Computed values

Crystal & Case & Theory & Remark & Result \\
\hline
the reaction CCO* → CO* + C* on W(110) & - & harmonic transition-state theory on r2SCAN+rVV10//rev-vdW-DF2 & the same calculation in rev-vdW-DF2 missed its lab check on barriers & log10(k$_1$/s⁻¹), forward step, T = 200 °C 4.3; log10(k$_1$/s⁻¹), forward step, T = 300 °C 6.0; log10(k$_1$/s⁻¹), forward step, T = 400 °C 7.1; log10 of the reverse rate constant in s⁻¹ at 300 °C, per site at unit coverages 1.6 \\
elementary step SiHOC(CH$_3$)(CHC(CH$_3$)(O))(ads) → acac(ads) + SiH(ads) on the Ir(111) surface & acac: acetylacetonate & harmonic transition-state theory on optB88-vdW//rev-vdW-DF2 & the same calculation in rev-vdW-DF2 missed its lab check on barriers & log10(k$_1$/s⁻¹), forward step, T = 200 °C 5.7; log10(k$_1$/s⁻¹), forward step, T = 300 °C 6.9; log10(k$_1$/s⁻¹), forward step, T = 400 °C 7.8; log10 of the reverse rate constant in s⁻¹ at 300 °C, per site at unit coverages 9.5 \\
Mo(NH$_3$)F$_3$* dissociation to Mo(NH$_2$)F$_3$* and H* on the Mo/N termination of β-Mo$_2$N(001) & - & harmonic transition-state theory on rev-vdW-DF2 & this method missed its lab check on barriers & log10(k$_1$/s⁻¹), forward step, T = 200 °C 6.3; log10(k$_1$/s⁻¹), forward step, T = 300 °C 7.3; log10(k$_1$/s⁻¹), forward step, T = 400 °C 7.9; log10 of the reverse rate constant in s⁻¹ at 300 °C, per site at unit coverages -1.7 \\
the reaction CH3NCH2* → CH3NCH* + H* on Mo(321) & - & harmonic transition-state theory on RPBE//rev-vdW-DF2 & - & log10(k$_1$/s⁻¹), forward step, T = 200 °C 9.4; log10(k$_1$/s⁻¹), forward step, T = 300 °C 10.1; log10(k$_1$/s⁻¹), forward step, T = 400 °C 10.6; log10 of the reverse rate constant in s⁻¹ at 300 °C, per site at unit coverages 5.4; common logarithm of the reaction probability per molecule striking the surface from the gas at 300 °C 0.0 \\